Crystal, Space group, System, Theory, Remark, Result
ordered Mg₀.₆₂₅Zn₀.₃₇₅O, No. 160, -2.25% (0001) biaxial strain, rigid-ion Morse (force field), -, mean atomic volume 9.1 Å³/atom
RuIr5, C2/m, -2.4% uniaxial strain along [001], DFT (r2SCAN), -, mean atomic volume 13.9 Å³/atom
MoReTe4, P-6m2, at 2 GPa, rVV10, -, dilatation ΔV/V -4.655 %
ordered In₀.₇₅Ga₀.₂₅S, No. 97, P = 0.5 GPa, HSE06@PBE, -, calculated E_g 0.68 eV
Zn₃PtSe₃Te, No. 123, -, RPBE, doubtful, density of electronic states g(E) within roughly 0.2 eV on either side of the Fermi level 0.245 states/eV per atom
cubic sodium tungsten bronze W₄Na₃O₁₂, No. 229, -, DFT-PBE, doubtful: it includes the strain energy of another functional's geometry, enthalpy of formation -2.15 eV/atom
InCuSSe, No. 25, uniaxially strained by -0.75% along [100], MACE-MPA-0 (machine-learned potential), -, lowest Γ-point phonon frequency excluding acoustic modes (imaginary reported as negative) 54.99 cm-1
VBiS₄, No. 187, "uniaxial ε_[11-20] = +2.4%, ε_⊥ = 0", PBE+D3(BJ), -, nearest-neighbor distance averaged over all atoms 2.569 angstrom; minimum first-shell coordination distance d_min of S 2.421 angstrom; longest S bond length in the first coordination shell 2.725 angstrom